- H-saturated Si0.5Ge0.5(100)-(2×1) with one H per dimerized surface atom, band of the antisymmetric N-C stretch of CH3 bonded to N (mixed with the skeletal bend at Hf bonded to three N and Si; rock of CH3 bonded to N; 3 modes per cell) at the reacting site after the step Si-H* + Hf(NMe2)4 → Si-Hf(NMe2)3* + HNMe2, slab model with a cell area of 1.2 nm²: r2SCAN+rVV10 (remark: one random arrangement of the alloy; the product may have lower forms) harmonic wavenumber of the band's lowest mode 1175 cm-1, harmonic wavenumber of the band's highest mode 1191 cm-1
- *AlH(CH3)2Br → *Al(CH3)2Br + *H on the Al/Sc-terminated Al3Sc(111) facet: rev-vdW-DF2 (remark: this method puts whole depositions too far uphill) reaction energy (each species adsorbed separately) -0.24 eV
- bare Ru(0001) surface, C atom (bonded to O and W, and to 2 Ru of the surface) of intact adsorbed W(CO)6, coverage 0.99 × 10¹⁴ cm⁻²: r2SCAN+rVV10 (remark: at best metastable, as a reacted form is lower) bond length C-O 1.21 Å, bond length C-W 2.14 Å, shortest bond length C-Ru (to the surface) 1.99 Å, longest bond length C-Ru (to the surface) 2.60 Å, height above the adsorbate-free surface's top heavy atom 1.8 Å
- MoO3(010) (α phase, bare surface), ligand transfer O* + SOCl2 → O-SOCl* + Cl*, which hands Cl to a top Mo atom (originally bonded to 6 O), in-plane supercell area: 1.29 nm2: RPBE//r2SCAN+rVV10 (remark: not checked against measurements; the slab may be too thin) adsorption energy before reaction (negative if bound) 0.24 eV, reaction energy (from the separated reactants to the product) 2.49 eV
- the gas-phase dissociation HSCH2CH2SH⁺ → CH2CH2SH⁺ (rearranged) + SH, parent molecule: 1,2-ethanedithiol: ωB97M-V//ωB97X-D3(BJ) (remark: not checked against measurements) dissociation energy at 0 K 1.24 eV
- WSi2 (space group I4/mmm), vacancy-mediated migration of Cu, substitutional on the W site, paired with V_W: RPBE on r2SCAN geometries (remark: the same calculation in r2SCAN missed its lab check; may not be converged with the cell's size; an upper bound) activation energy of diffusion at a fixed vacancy concentration 6.21 eV
- Ta (space group Im-3m), self-supporting film (orientation (110), thickness 0.7 nm), 3-atomic-layer slab, ordered N adsorption on the top side at a coverage of 6.5 × 10¹⁴ atoms/cm², conduction along [001] at 300 K: r2SCAN (remark: not checked against measurements) ballistic conductance per width (Fermi level shifted by -0.2 eV) 10.1 G₀/nm, ballistic conductance per width (Fermi level shifted by -0.1 eV) 9.86 G₀/nm, ballistic conductance per width (Fermi level shifted by +0.1 eV) 10.2 G₀/nm, ballistic conductance per width (Fermi level shifted by +0.2 eV) 10.4 G₀/nm
- rutile TiO2, (110) film at -2% biaxial strain, space group Imma, the ideal rutile cell's axes a ≤ b, single domain at 0 K and fixed strain: LDA (remark: the same calculation in r2SCAN+rVV10 missed its lab check; the field probably drives it into or near another form; undoped rutile TiO2 comes out much too soft) permittivity between fields of ±1 MV/cm (normal to the film) 295, polarization induced by 1 MV/cm (normal to the film) 26.06 μC/cm², energy density stored at 1 MV/cm (normal to the film) 14.40 J/cm³
- one Ru atom on a free-standing 1H-WS2 sheet with an O impurity on one S site of the upper surface: RPBE on r2SCAN+rVV10 geometries (remark: not checked against measurements; assumes that the spin changes freely) barrier to pass through the sheet from where it lands (from above) 3.74 eV, barrier to pass through the sheet from where it lands (from below) 4.21 eV
- C6H6 adsorbed on Mo/N-terminated β-Mo2N(001): rev-vdW-DF2 (remark: this method missed its lab check) adsorption energy (negative if bound) -2.55 eV, formation energy (against CH4(g) and H2(g)) 3.81 eV
- NH3-assisted hydrolysis of the B-O bond in B(OH)2-OSi(OH)3 (a borosilicate glass cluster model) in aqueous solution, 3 added explicit waters, c(etchant) = 1 mol/L, along the associative path: B3LYP-D4/C-PCM (remark: this method missed its lab check) Gibbs energy rise at 25 °C (between the two points that set ωB97M-V's barrier) 32.6 kJ/mol
- N at the W Σ3 (111) symmetric tilt GB with [1-10] tilt axis (bcc), areal solute density 1/0.70 nm⁻²: r2SCAN (remark: this method missed its lab check) segregation energy from an interstitial site in bulk W (negative if bound) (most stable site) -3.28 eV